- amorphous carbon-doped silicon oxide (SiCOH) with a methyl/Si molar ratio of unity (represented by Si22C22O33H66), reaction Si-O + NH3 → Si-NH2 + H-O of one molecule with one Si-O bond, at one 1.63 Å bond picked as typical, with the attacked Si bonded to 3 O and 1 C, and the leaving O to 2 Si at an angle of 133° to the bond, before the molecule comes: r2SCAN+rVV10 (remark: the glass is a bond-switching model) partial charge of the attacked silicon from Bader analysis 3.15 e, net atomic charge of the leaving O from Bader analysis -1.64 e
- H interstitial near the interface of coherent Si0.75Ge0.25 on Si(001), 4.1 Å into the Si from interface 1, bonded to 2 Si at charge +1, bonded to 1 Si at charge -1, Fermi level at the VBM of Si0.75Ge0.25, against H2 molecules: HISS (remark: one site in one model; its depth differs with its charge; not checked against measurements) formation energy (q = +1) 0.97 eV
- reaction CNC(CH3)NC* + O* → CNC(CH2)NC* + OH* on the Ru(0001) surface: rev-vdW-DF2 (remark: this method missed its lab check) reaction barrier referenced to the separately adsorbed reactants 1.43 eV
- Rh (Fm-3m, No. 225): PBEsol + non-self-consistent spin-orbit coupling on rescaled r2SCAN geometries bulk DOS at the Fermi level 1.24 states/(eV atom)
- diamond cubic Si (Fd-3m, No. 227), indium-vacancy complex (V(Si)–In(Si)), total magnetic moment 0 μB for q = +1 and 1 μB for q = 0: r2SCAN + one-dimensional multiphonon theory with HSE06 coupling (remark: it has rearranged away from the named sites; other routes probably dominate; such values missed their lab check badly, and real capture can be far faster) hole capture cross-section σ_p at 300 K via direct multiphonon emission, defect charge q = 0 before capture 5e-17 cm²
- a-InGaZnO (In:Ga:Zn = 4:2:3), O atom (neighbours Ga at 1.92 Å (which has 5 O), Zn at 2.01 Å (4 O), In at 2.15 Å (6 O); 2.89 Å from the defect) at an O vacancy (charge +1; the missing O was bonded to 1 In, 1 Ga and 1 Zn; nearest metals In at 1.5 Å, Zn at 2.1 Å, Zn at 2.8 Å, Ga at 3.2 Å and Ga at 3.4 Å): LAK on r2SCAN geometries (remark: not checked against measurements; a learned potential made the glass; this form is never the stable one in HSE06) ¹⁷O Fermi contact term -56.1 MHz, ¹⁷O hyperfine principal value (smallest in magnitude) -46.3 MHz, intermediate-magnitude principal value of the ¹⁷O hyperfine tensor -46.9 MHz, largest-magnitude principal value of the ¹⁷O hyperfine tensor -75.2 MHz
- low-density non-crystalline InGaZnO4 (mass density 5.24 g/cm³), Ga atom (neighbours O at 1.81, 1.83 and 1.83 Å; H at 1.64 Å; nearest metal Zn at 2.68 Å; 1.64 Å from the defect) at an O vacancy holding one H (charge +1; as H on metal; the missing O was bonded to 2 Ga and 1 Zn; nearest metals Ga at 1.8 Å, Ga at 1.9 Å, Zn at 2.6 Å, Zn at 3.0 Å and Zn at 3.2 Å): r2SCAN ΔSCF (remark: not checked against measurements; a learned potential made the glass; without the cell's charged background, about 0.2 eV higher per unit of positive charge) Ga 2p core-level binding energy shift relative to the Ga average in the defect-free film 0.23 eV
- unsupported 4-cation-layer slab model of the rutile (P42/mnm) SnO2 (101) surface, without adsorbed species: one-shot HSE06 on r2SCAN+rVV10 orbitals and geometries (remark: not checked against measurements; a one-shot gap may be too wide; the k-mesh can miss a band edge) χ (bulk CBM, two-surface average) 5.89 eV